DFT results

According to r2SCAN, SnTi3Te8 in P-4 has a theoretical band gap of 0.00 eV.
At the HSE06@PBE level, trigonal GeBi2Sb2Te7 in No. 156 ((0001) in-plane biaxial strain of +1%) (remark: doubtful: the step to a band edge, which was taken from another method's bands, may not hold here) shows a theoretical band gap of 0.40 eV.
At the PBE level, KAs4O6I in P6/mmm (+1.5% biaxial strain in the (0001) plane) shows a theoretical band gap of 2.03 eV.
According to PBE0, orthorhombic SnSi2O6 in No. 21 (at the lattice parameters of GeSi2O6) has a theoretical band gap of 5.95 eV.
According to LAK, rhombohedral WTa4C5 in No. 166 has a theoretical band gap of 0.00 eV.
At the HSEsol level, PbTiO3 in P4mm (+1.2% biaxial strain in the (001) plane) shows a theoretical band gap of 2.69 eV.
At the SCAN level, monoclinic AlScYN3 in No. 12 shows a theoretical band gap of 0.79 eV.
According to r2SCAN, Zr2GeSiO8 in P3 has a theoretical band gap of 5.22 eV.